## β-Si3N4(0001) with 6.0 F and 6.0 NH per nm², ligand transfer F* + AlCl3 → Cl* + AlFCl2, which hands Cl to a top Si atom (originally bonded to 3 N and 1 F), 1.50 nm² cell
HSE06-D3(BJ)//r²SCAN+rVV10 results
remark: r2SCAN+rVV10 missed its lab check on barriers; a higher saddle may lie on the way; the saddle covers only part of the step; the saddle may be that of another motion
E(TS) − E(adsorbed state): 0.98 eV
apparent activation barrier relative to the separated reactants: -0.15 eV
backward barrier from the adsorbed product state: 0.67 eV
max_(i<j) (Ej − Ei) along the reaction path, including desorption: 1.46 eV

## amorphous 5:1:3 indium-gallium-zinc oxide, O atom (bonded to 2 In and 2 Zn; 3.42 Å from the defect) at an O vacancy (charge 0; the missing O was bonded to 1 In, 1 Ga and 1 Zn; nearest metals Ga at 1.4 Å, Zn at 1.6 Å, In at 2.1 Å, Zn at 3.3 Å and Zn at 3.4 Å)
LAK on r²SCAN geometries results
remark: such values missed their lab check; a learned potential made the glass
nuclear quadrupole coupling constant C_Q of ¹⁷O: 3.70 MHz

## a Si vacancy with added 4 H near the interface of SiO2 on 4H-SiC(11-20), 2.3 Å into the 4H-SiC from interface 1
HSE06 results
remark: one site in one model; the defect moves or rebonds away from this site; a broken-symmetry spin state; not checked against measurements
−ΔE for the capture of 4 free H atoms, with q = 0 before and after capture: 14.74 eV

## CH4 adsorbed on bare Nb(110), coverage 0.81 per nm², intact
r²SCAN+rVV10 results
closest nonbonded contact between adsorbate H and surface Nb: 2.73 Å
largest change in C-H bond length on adsorption: 0.010 Å